H4 Sn1 (space group P-3m1) | rev-vdW-DF2 | formation energy per atom 0.11 eV/atom
As1 H3 O4 (space group P1), spin-restricted | r2SCAN+rVV10 | formation energy per atom -1.15 eV/atom [lab value: As1 H3 O4 (phase not stated): formation enthalpy = -215.2 kcal/mol (298 K)]
H4 K2 Mg1 (space group I4/mmm) | HSE06 hybrid DFT | formation energy per atom -0.29 eV/atom
Mg3InB (space group Pm-3m) | r2SCAN meta-GGA | formation energy per atom 0.14 eV/atom
As1 Ba1 Cd1 (space group C2/m) | r2SCAN meta-GGA | formation energy per atom -0.94 eV/atom
Be2 F7 In1 (space group C2) | DFT (PBE) | formation energy per atom -2.92 eV/atom
Li4TiS4 (space group Cmcm) | r2SCAN+rVV10 | formation energy per atom -1.48 eV/atom
Bi1 O5 P1 (space group C2/c) | r2SCAN meta-GGA | formation energy per atom -1.57 eV/atom
La1 P1 Te1 (space group P2_1/m) | r2SCAN meta-GGA | formation energy per atom -1.46 eV/atom
Fe1 O2 Rb1 (space group Ima2) | r2SCAN+U | formation energy per atom -1.77 eV/atom
As2 Ge2 Te5 (space group P-3m1) | r2SCAN+D4 | formation energy per atom -0.01 eV/atom
Be14 Ni9 W6 (space group Fm-3m), spin-restricted | r2SCAN meta-GGA | formation energy per atom -0.24 eV/atom
Mn1 Pt1 Y1 (space group P4/nmm) | r2SCAN meta-GGA | formation energy per atom -0.89 eV/atom
Nd1 P5 (space group P2_1/m) | r2SCAN meta-GGA | formation energy per atom -0.66 eV/atom
Y2PdPb (space group Fm-3m) | DFT (PBE) | formation energy per atom -0.64 eV/atom
B1 Rh1 U1 (space group P6_3/mmc) | DFT (PBE) | formation energy per atom -0.28 eV/atom
(C4H4N2)(I2) (space group P-1) | r2SCAN+rVV10 | formation energy per atom 0.09 eV/atom
Cs2PdSb2 (space group Cmcm) | HSEsol | formation energy per atom -0.60 eV/atom
Sr2CaGeH2 (space group Cmcm) | r2SCANh | formation energy per atom -0.64 eV/atom
Na2NiF4 (space group Cm) | r2SCAN+rVV10 | formation energy per atom -2.65 eV/atom
Ca1 Sc3 Si5 Zr1 (space group Ama2) | DFT (PBE) | formation energy per atom -0.75 eV/atom
Cs1 F4 Ni1 (space group Pbam) | r2SCAN meta-GGA | formation energy per atom -2.40 eV/atom
Ni5Os3Ta4Te8 (space group P1) | r2SCAN+rVV10 | formation energy per atom -0.30 eV/atom
C2 Mn1 O4 (space group P2_1/c) | r2SCAN+U+rVV10 | formation energy per atom -1.52 eV/atom
Ir3 Os6 Ta1 (space group R3m) | r2SCAN meta-GGA | formation energy per atom -0.23 eV/atom
Cu5 Ir3 Ta2 (space group P4/mmm), spin-restricted | DFT (PBE) | formation energy per atom -0.26 eV/atom
MnFeCoGe (space group F-43m) | DFT (PBE) | formation energy per atom -0.15 eV/atom
Ba1 Ge1 H2 O4 (space group Fdd2) | r2SCAN meta-GGA | formation energy per atom -1.97 eV/atom
B4 V3 (space group Immm) | r2SCAN meta-GGA | formation energy per atom -0.88 eV/atom [lab value: formation enthalpy = -486.6 kJ/mol (298 K)]
Cr1 N5 Sr2 V1 (space group Cc) | r2SCAN meta-GGA | formation energy per atom -1.03 eV/atom
Fe1 O5 Ti2 (space group Cmcm) | r2SCAN meta-GGA | formation energy per atom -2.84 eV/atom
Be2 F6 Mn1 (space group I-42m) | r2SCAN+U | formation energy per atom -3.25 eV/atom